{"formula": "P63/mmc tungsten diselenide (0001) with an I-42m copper cadmium germanium selenide (001) overlayer", "xc": "r2SCAN+rVV10 with HSE06 band edges", "valence offset (film less substrate) [eV]": 0.214, "conduction offset (film less substrate) [eV]": -0.373}
{"formula": "P63/mmc AlTi4N3(0001) on a Fm-3m ceria(111) substrate", "xc": "r2SCAN+rVV10 with HSE06 band edges", "remark": "this method failed a lab check: a barrier's change between two metals on one substrate", "electron barrier [eV]": 0.694, "hole barrier [eV]": 2.78}
{"formula": "interface between iridium and gallium antimonide (001)", "xc": "DFT-r2SCAN", "interface energy [J/m²]": 0.625}
{"formula": "Im-3m niobium(100)/Pmc21 AlGaN2(010) [wurtzite (10-10)] interface", "xc": "r2SCAN+rVV10", "remark": "this method failed a lab check: work of separation", "work of separation [J/m²]": 3.05}
{"formula": "F-43m BeSe(110) on Fm-3m PbSe(110)", "xc": "r2SCAN+rVV10 with HSE06 band edges", "valence offset (film less substrate) [eV]": -0.184, "conduction offset (film less substrate) [eV]": 2.84}
{"formula": "Fd-3m ScNi2(100)/Pnma dinickel germanide (001) interface", "xc": "r2SCAN+rVV10", "work of separation [J/m²]": 4.11, "shortest distance across [Å]": 2.35, "contact potential [eV]": -1.40}
{"formula": "P63/mmc RhTe(10-11) on Pc Ag2ZnSiS4(010)", "xc": "r2SCAN+rVV10", "shortest distance across [Å]": 2.33, "interface dipole [eV]": -0.615}
{"formula": "Fm-3m SrS(100) on P-62m SrAs(10-10)", "xc": "r2SCAN+rVV10", "work of separation [J/m²]": 0.708, "shortest distance across [Å]": 3.06, "interface dipole [eV]": -0.239}
{"formula": "cobalt(0001)/1L-phosphorene contact", "xc": "r2SCAN+rVV10", "remark": "the sheet didn't stay whole", "unrelaxed work of separation [J/m²]": 3.44, "spacing [Å]": 1.82, "work function of the contact [eV]": 5.06, "change of vacuum level on adding the sheet [eV]": -0.464}
{"formula": "P-3m1 tantalum hemicarbide (10-10)/I4/mmm Ca4Bi2O(001) interface", "xc": "r2SCAN+rVV10", "remark": "this method failed a lab check: work of separation", "work of separation [J/m²]": 2.17}
{"formula": "P63/mcm Hf5Al3N(10-11) on P-62m SrAs(10-10)", "xc": "r2SCAN+rVV10 with HSE06 band edges", "remark": "this method failed a lab check: a barrier's change between two metals on one substrate", "electron barrier [eV]": -0.139, "hole barrier [eV]": 0.711}
{"formula": "Fm-3m barium magnesium tungstate (110)/P21/m titanium trisulfide (10-1) interface", "xc": "r2SCAN+rVV10", "work of separation [J/m²]": 0.524, "shortest distance across [Å]": 1.79, "interface dipole [eV]": -0.679}
{"formula": "I-42d zinc cyanamide (110)/P63/mmc tungsten diselenide (0001) interface", "xc": "r2SCAN+rVV10", "work of separation [J/m²]": 0.307, "shortest distance across [Å]": 3.16, "interface dipole [eV]": 0.157}
{"formula": "Im-3m Na(110) on Pnma YCuS2(100)", "xc": "r2SCAN+rVV10 with HSE06 band edges", "remark": "this method failed a lab check: a barrier's change between two metals on one substrate", "electron barrier [eV]": 0.181, "hole barrier [eV]": 2.47}
{"formula": "C2/c bismuth tetratitanate (100)/P4/nmm calcium hydride bromide (001) interface", "xc": "r2SCAN+rVV10", "work of separation [J/m²]": 0.131, "shortest distance across [Å]": 3.43, "interface dipole [eV]": 0.234}
{"formula": "Fd-3m TiW(100) [bcc (100)] on Pnnm PtO2(110)", "xc": "r2SCAN+rVV10", "remark": "this method failed a lab check: work of separation", "work of separation [J/m²]": 6.14}
{"formula": "Fm-3m Au(111) on Immm K2PtS2(001)", "xc": "r2SCAN+rVV10", "shortest distance across [Å]": 3.22, "interface dipole [eV]": 3.04}
{"formula": "Pm-3m strontium zirconate (100) with a Fm-3m strontium sulfide (100) overlayer", "xc": "r2SCAN+rVV10 with HSE06 band edges", "valence offset (film less substrate) [eV]": 1.63, "conduction offset (film less substrate) [eV]": 0.200}
{"formula": "GaN/In0.3125Al0.1875Ga0.5N on GaN(10−10)", "xc": "HSE06+SOC", "remark": "this method failed a lab check: barrier for holes", "hole barrier from the first layer into the second [eV]": -0.193}
{"formula": "Fm-3m gold(111) on an Ibam Ba2ZnSb2(010) substrate", "xc": "r2SCAN+rVV10 with HSE06 band edges", "remark": "this method failed a lab check: a barrier's change between two metals on one substrate", "electron barrier [eV]": 0.335, "hole barrier [eV]": 0.280}
{"formula": "iridium(100)/1L-α-In2Se3 (octahedral indium down) contact", "xc": "r2SCAN+rVV10", "remark": "the sheet didn't stay whole", "unrelaxed work of separation [J/m²]": 2.25, "spacing [Å]": 2.21, "work function of the contact [eV]": 5.74, "change of vacuum level on adding the sheet [eV]": -1.67}
{"formula": "F-43m indium phosphide (110) with an I4/mcm strontium disulfide (112) overlayer", "xc": "r2SCAN+rVV10 with HSE06 band edges", "valence offset (film less substrate) [eV]": 0.173, "conduction offset (film less substrate) [eV]": 1.17}
{"formula": "Cmcm chromium monoboride (111) on a R-3m KPrTe2(0001) substrate", "xc": "r2SCAN+rVV10 with HSE06 band edges", "remark": "this method failed a lab check: a barrier's change between two metals on one substrate; 4f levels left out", "electron barrier [eV]": 1.77, "hole barrier [eV]": -0.168}
{"formula": "R-3m CuRhO2(10-14) on Fd-3m Ag2MoO4(110)", "xc": "r2SCAN+rVV10 with HSE06 band edges", "valence offset (film less substrate) [eV]": -0.0988, "conduction offset (film less substrate) [eV]": -1.30}